Calculated properties

* 4H-silicon carbide, complex of a P dopant on a C site and a vanadium dopant on a Si site, 4H polytype, charge +1, spin 1/2, on the quasi-cubic site of C and the quasi-cubic site of Si, about Cs symmetry, nucleus: V with 4 C at 1.89 to 2.40 Å, 1 P at 2.31 Å and 1 Si at 2.63 Å, part of the defect and with the most spin: PBEsol on HSE06 geometries (remark: not checked against measurements) ⁵¹V nuclear quadrupole coupling constant (NQCC) 4.83 MHz